Calculated properties

When the reaction Ru(dmbd)(CO)3* → Ru(CO)3* + dmbd* on Al-terminated RuAl(100) precovered with 22.3 Ru per nm² (1.61 nm² cell, dmbd: 2,3-dimethylbutadiene) is calculated with optB88-vdW//rev-vdW-DF2 (remark: the same calculation in rev-vdW-DF2 missed its lab check on clean surfaces' barriers; the surface itself rearranges; the layer rearranges into a higher form than its reference, and a lower one may exist; the search may have missed a lower arrangement of the layer; no saddle was found on the path; it binds differently on the clean surface; the clean surface's value is doubtful), the energy of the proposed path's top less that on the clean surface, both relative to the gas is -3.97 eV. When the reaction O2* → 2 O* on Ir(211) precovered with 1.6 (MeCp) per nm² (1.82 nm² cell) is calculated with r2SCAN+rVV10//rev-vdW-DF2 (remark: the same calculation in rev-vdW-DF2 missed its lab check on clean surfaces' barriers; no saddle was found on the path; the clean surface's value is doubtful; the clean surface's cell may differ in width), the energy of the proposed path's top less that on the clean surface, both relative to the gas is -0.13 eV.